DFT results

Ta3Os intermetallic (space group P4/mmm), spin-orbit: if heavy
functional: the Boltzmann equation for a metal (r²SCAN, scaled by Ziman's formula, with PBEsol's spin-orbit correction)
phonon-limited resistivity at 77 K by Ziman's formula: 1.20 μΩ cm